Crystal, System, Method, Remark, Result
free-standing (001) slab of monoclinic (P21/c) HfO₂ with 6 cation layers, after adsorption of 1 NH₃ per 26 Å² on each of the two surfaces, r2SCAN+rVV10, not checked against measurements; sensitive to the arrangement of H, "magnitude of the difference between its faces' vacuum levels 0.18 eV; change in ionisation energy from the bare film (from the bulk band edge, mean of both faces) -1.35 eV"
free-standing (010) slab of polar orthorhombic (Pca21) ZrO₂ with 6 cation layers, "polarization along c, HF adsorbed on both sides, 2 per side per 27 Å² surface cell", r2SCAN on r2SCAN+rVV10 geometries, not checked against measurements; sensitive to the arrangement of H, magnitude of the difference between its faces' vacuum levels 0.15 eV